DFT results

Gd2Cu2Tl in Cmmm, orthorhombic by r2SCAN meta-GGA => width of the hyperbolic region 0.00 eV, mean interband ε″ (800–2500 nm) 30
Ba2MgAu4In3 in P-4m2, tetragonal by r2SCAN meta-GGA => width of the hyperbolic region 0.00 eV, mean interband ε″ (800–2500 nm) 31